At the HSE06 level, Hf2Nb3CrN6 (space group P3m1) shows a density of states N(E) averaged over approximately EF ± 0.4 eV of 0.289 states/eV per atom, a spin polarisation in the vicinity of the Fermi level of -11.87 % and a maximum atom-resolved spin moment of 2.418 μB.
At the r2SCAN level, Ba3V2O7 (space group I4/mmm) shows a density of states N(E) averaged over approximately EF ± 0.4 eV of 0.320 states/eV per atom, a spin polarisation in the vicinity of the Fermi level of 97.91 % and a maximum atom-resolved spin moment of 1.040 μB.
At the HSE06 level, Hf3Co6B3Si2Ge (space group Fmm2) (-2.25% biaxial strain in the (001) plane) shows a density of states N(E) averaged over approximately EF ± 0.4 eV of 0.264 states/eV per atom, an energy difference ΔE with respect to the unstrained lattice of 16.29 meV atom⁻¹ and an avg. in-plane stress (+ = tension) of -10.16 GPa.
At the r2SCAN level, ZnAuAg3 (space group Cm, no. 8) (Cm order with 56% unlike pairs) shows a density of states N(E) averaged over approximately EF ± 0.4 eV of 0.260 states/eV per atom and a relative energy vs. the Cm ordering with 100% heteroatomic pairs of 11.53 meV atom⁻¹.
According to HISS, La2Zn3Si (space group Fmmm) has a density of states N(E) averaged over approximately EF ± 0.4 eV of 0.556 states/eV per atom.
According to LDA+SOC, IrSe2 (space group Pa-3) has a density of states N(E) averaged over approximately EF ± 0.4 eV of 0.711 states/eV per atom.
At the SCAN+rVV10 level, ordered NbTe0.25S1.75 (space group P3m1, no. 156) (+1.12% shear strain between [11-20] and [0001]) shows a density of states N(E) averaged over approximately EF ± 0.4 eV of 0.517 states/eV per atom.
According to LDA, MgFe2B2 (space group I4/mmm) has a density of states N(E) averaged over approximately EF ± 0.4 eV of 0.559 states/eV per atom, a maximum atom-resolved spin moment of 1.193 μB, a MAE per atom (> 0 for easy axis) of 0.087 meV atom⁻¹, a magnetocrystalline anisotropy energy density (positive for an easy axis) of 1.476 MJ/m³ and an orbital magnetic moment μL of the most magnetic species of 0.039 μB.
At the PBEsol level, GeSi3C3Sn (space group P3m1, no. 156) (-3% uniaxial strain along [0001]) shows a density of states N(E) averaged over approximately EF ± 0.4 eV of 0.122 states/eV per atom and a uniaxial stress (+ tensile, − compressive) of -8.157 GPa.
At the r2SCAN-L level, WMo2O8 (space group P-3m1) shows a density of states N(E) averaged over approximately EF ± 0.4 eV of 0.287 states/eV per atom.
At the LDA level, TaO2 (tantalum dioxide) (space group P21/c, no. 14) shows a density of states N(E) averaged over approximately EF ± 0.4 eV of 0.191 states/eV per atom.
At the r2SCAN level, Zr3Pb3C4Ge2 (space group Pmm2, no. 25) shows a density of states N(E) averaged over approximately EF ± 0.4 eV of 0.409 states/eV per atom.